Crystal & Case & Functional & Remark & Dielectric constant along c between fields of ±1 MV/cm & Polarization change ΔP along c under an applied field of 1 MV/cm [μC/cm2] & Stored energy density ∫E dP from 0 to 1 MV/cm along c [J/cm³] \\
\hline
rock-salt MgO with 1 Li in place of Mg and 1 F in place of O in a 16 f.u. cell & most stable configuration found, fully relaxed (zero stress), space group I4mm, a ≤ b ≤ c in pseudocubic setting, single domain, clamped, 0 K & LDA & not checked against measurements; r2SCAN+rVV10 misses the rise in permittivity seen in real (Be,Mg)O films & 9.76 & 0.78 & 0.39 \\